DFT results

Q: What does r²SCAN+U give for FeNiFrF<sub>6</sub> [Imma]?
A: The electron effective mass along the b axis is 4.0 mₑ.

Q: What does r²SCAN give for Hf5Fe4Co [P4/mmm]?
A: The unscreened plasma frequency is 3.03 eV, the square root of the mean-square Fermi velocity is 3.74 ×10⁵ m/s, the ρ·λ is 22.0 ×10⁻¹⁶ Ω m², the min. plasma freq. is 2.43 eV, the maximum plasma energy ħω_p is 3.29 eV and the resistivity–mean free path product along the best axis is 18.9 ×10⁻¹⁶ Ω m².

Q: What does r²SCAN give for AlGa<sub>2</sub>Cu<sub>9</sub> [P4/mmm]?
A: The unscreened plasma frequency is 8.31 eV, the square root of the mean-square Fermi velocity is 10.7 ×10⁵ m/s, the ρ·λ is 7.84 ×10⁻¹⁶ Ω m², the min. plasma freq. is 8.21 eV, the maximum plasma energy ħω_p is 8.37 eV and the resistivity–mean free path product along the best axis is 7.77 ×10⁻¹⁶ Ω m².

Q: What does r²SCAN+rVV10 give for SnSrBa<sub>2</sub>S<sub>4</sub> [Imma]?
A: The electron DOS effective mass is 0.50 mₑ, the effective density of states for electrons at T = 300 K is 8.9e+18 cm^-3, the energy separation between the two lowest conduction bands is 0.15 eV, the hole effective mass m<sub>p</sub>* is 0.86 mₑ, the hole density-of-states effective mass is 2.1 mₑ and the N<sub>v</sub> at 300 K is 7.7e+19 cm^-3.

Task: estimate the r²SCAN+rVV10 result for Cs3Sb2I9 [P-3m1].
Answer: C<sub>11</sub> 23.8 GPa, C<sub>12</sub> 9.4 GPa, C<sub>13</sub> 9.0 GPa, C<sub>33</sub> 26.9 GPa, C<sub>44</sub> 7.4 GPa and C<sub>14</sub> 1.1 GPa

Q: What does r²SCAN+rVV10 give for Ca2Mn2Si2C [I4/mmm]?
A: The unscreened plasma frequency is 1.77 eV, the square root of the mean-square Fermi velocity is 2.50 ×10⁵ m/s, the ρ·λ is 42.5 ×10⁻¹⁶ Ω m², the min. plasma freq. is 1.54 eV, the maximum plasma energy ħω_p is 1.88 eV and the resistivity–mean free path product along the best axis is 40.0 ×10⁻¹⁶ Ω m².

Q: What does r²SCAN give for Ni<sub>9</sub>Mg<sub>2</sub>Y [R-3m]?
A: The formation energy is -0.23 eV per atom.

Task: estimate the r²SCAN+rVV10 result for PaSc<sub>3</sub>K<sub>3</sub>S<sub>8</sub> [R-3m].
Answer: protactinium site moment 0.85 Bohr magnetons

Task: estimate the r²SCAN result for BaYP<sub>2</sub>O<sub>8</sub> [C2/m].
Answer: E<sub>hull</sub> 127 meV atom⁻¹, cohesive energy 5.88 eV per atom and calculated density 3.62 g/cc

Q: What does r²SCAN give for GaHf [Cmcm]?
A: The absolute value of the nuclear quadrupole coupling constant of gallium is 10.7 MHz and the position of the highest-frequency peak in the gallium NQR spectrum is 5.85 MHz.

Task: estimate the r²SCAN result for Co<sub>5</sub>Ca<sub>2</sub>B<sub>4</sub> [Fmmm].
Answer: net spin moment 0.01 Bohr magnetons per atom

Task: estimate the r²SCAN+rVV10 result for Ti<sub>2</sub>SbS<sub>6</sub> [C2/m] (remark: metallic, and in good metals electrons carry most of the heat).
Answer: Pugh ratio (K/G) 1.79, longitudinal sound velocity v<sub>L</sub> 4.30 km/s, transverse wave speed c<sub>T</sub> 2.43 km/s, average elastic wave velocity v<sub>m</sub> 2.70 km/s, Debye temperature 291 K and minimum lattice thermal conductivity 0.67 W/m·K

Q: What does r²SCAN+rVV10 give for Hg<sub>2</sub>AgCsCl<sub>6</sub> [C2/c]?
A: The V<sub>zz</sub> at the Cs nucleus is 4.10 ×10²¹ V/m², the quadrupole asymmetry parameter for cesium is 0.54, the absolute value of the nuclear quadrupole coupling constant of cesium is 0.340 MHz, the position of the highest-frequency peak in the cesium NQR spectrum is 0.071 MHz, the V<sub>zz</sub> at the Ag nucleus is -15.9 ×10²¹ V/m² and the quadrupole asymmetry parameter for silver is 0.16.

Q: What does r²SCAN give for LaScZn2Ga2 [P-3m1]?
A: The mean Bader atomic volume of lanthanum is 24.7 Å3, the mean Bader atomic volume of scandium is 11.8 Å3, the mean Bader atomic volume of zinc is 19.1 Å3 and the mean Bader atomic volume of gallium is 23.2 Å3.

Q: What does HSE give for Pb<sub>2</sub>Li<sub>6</sub>O<sub>7</sub> [P-1]?
A: The calculated VBM–CBM gap is 2.81 eV.

Q: What does r²SCAN give for Mo<sub>6</sub>WNb<sub>5</sub> [Immm]?
A: The width of the hyperbolic region is 0.00 eV and the interband ε<sub>2</sub> averaged over 800–2500 nm is 32.

Task: estimate the r²SCAN result for Au<sub>4</sub>AgCuPd<sub>2</sub> [P4/mmm].
Answer: N(E<sub>F</sub>) with SOC 0.32 per eV per atom

Q: What does r²SCAN give for Al<sub>4</sub>Ga<sub>3</sub>InBa<sub>2</sub> [P-4m2]?
A: The color coordinate L* is 81, the CIELAB a* (+ red, − green) is 0.00, the CIELAB b* is -3 and the chroma (C*<sub>ab</sub>) is 3.

Q: What does r²SCAN+rVV10 give for Sn<sub>2</sub>GeS<sub>4</sub> [P2<sub>1</sub>/c]?
A: The m<sub>e</sub>* at 10° from c is 0.31 mₑ, the electron effective mass along the b axis is 0.74 mₑ and the effective mass of conduction electrons along a direction inclined 10° to the reciprocal lattice vector a* is 1.3 mₑ.

Q: What does r²SCAN give for RuTiSi [Ima2]?
A: The resistivity–mean free path product along the worst axis is 70.2 ×10⁻¹⁶ Ω m².

Task: estimate the r²SCAN result for SnNaCsF<sub>6</sub> [Pbcn].
Answer: electron effective mass 0.68 mₑ

Q: What does r²SCAN give for FeCaN<sub>3</sub> [Cmcm]?
A: The calculated density is 3.60 g/cc.

Q: What does r²SCAN give for IrMgNa<sub>2</sub>O<sub>4</sub> [P2/m]?
A: The solar-weighted absorptance of an optically thick sample is 84 %, the luminous transmittance T<sub>lum</sub> for a 10 nm thin film is 85 %, the width of the hyperbolic region is 0.47 eV and the interband ε<sub>2</sub> averaged over 800–2500 nm is 0.97.

Task: estimate the r²SCAN+U result for MgFeCrO4 [P4122].
Answer: electron effective mass 32.00 mₑ

Task: estimate the r²SCAN result for RhWTa<sub>4</sub> [P4/mmm].
Answer: Re(ε) at 633 nm -7.5 and imaginary part of the dielectric function at 633 nm 28

Task: estimate the r²SCAN+rVV10 result for La<sub>4</sub>B<sub>2</sub>CI<sub>5</sub> [C2/m].
Answer: incompressibility 28 GPa

Q: What does r²SCAN give for TiZrY [Pmmn]?
A: The formation energy is 0.14 eV per atom.

Task: estimate the r²SCAN result for Pt<sub>2</sub>Rh<sub>5</sub>Mo<sub>2</sub> [C2/m].
Answer: N(E<sub>F</sub>) with SOC 0.83 per eV per atom

Q: What does r²SCAN give for Ag15In4Sn [P4/mmm]?
A: The calculated VBM–CBM gap is 0.00 eV.

Q: What does r²SCAN give for Ca5AuSi2 [I4/mcm]?
A: The mean Bader atomic volume of calcium is 16.7 Å3, the mean Bader atomic volume of gold is 58.1 Å3 and the mean Bader atomic volume of silicon is 38.2 Å3.

Task: estimate the r²SCAN with spin–orbit coupling result for Ag<sub>3</sub>TlS<sub>2</sub> [Pbcn].
Answer: spin-splitting energy ΔE (VB) 0.00 meV, linear spin-splitting coefficient for holes 0.00 eV Å, conduction band spin-splitting energy 0.00 meV and coefficient α of the linear-in-k spin splitting in the conduction band 0.00 eV Å

Q: What does r²SCAN give for Sn<sub>4</sub>CuPtLa<sub>2</sub> [Amm2]?
A: The calculated E<sub>g</sub> (with SOC) is 0.00 eV.